gaseous RhMe⁺, doublet, cation of: methylrhodium by ωB97X-D3(BJ) => r(Rh-C) 1.983 Å
product complex of the gas-phase ligand exchange Rh(C2H4)2Cp + AlH3 → RhH(C2H4)2 + AlH2Cp, calculated as a singlet by ωB97X-D3(BJ) => Rh–C separation for the bond that undergoes scission in the reaction 3.27 Å, Rh-C Mayer bond order (bond broken by the reaction) 0.07, Al–H separation for the bond that undergoes scission in the reaction 1.82 Å, Al-H Mayer bond order (bond broken by the reaction) 0.45, rhodium–hydrogen distance for the bond that the reaction forms 1.66 Å, MBO of the Rh–H bond that forms in the reaction 0.50
gas-phase proton-transfer reaction Rh(CH$_2$CHCH$_2$)$_3$ + HCOOH → Rh(CH$_2$CHCH$_2$)$_2$(HCOO) + CH$_3$CHCH$_2$ by ωB97X-D3(BJ) => Rh–C bond distance (reacting bond, first reactant) 2.13 Å, MBO of the reacting Rh–C bond in reactant 1 1.77, first reactant's Hirshfeld charge on rhodium 0.39 e, R_H–O (reacting bond in reactant 2) 0.97 Å, MBO(H–O) for the reacting bond in the second reactant 0.95
gaseous Rh(CO)(NH3)⁺, triplet, cation of: ammine(carbonyl)rhodium by ωB97X-D3(BJ) (remark: a ground state's spin is unsure) => r(Rh-C) 1.972 Å, r(Rh-N) 2.160 Å, angle between the Rh–C and Rh–N bonds 180 degrees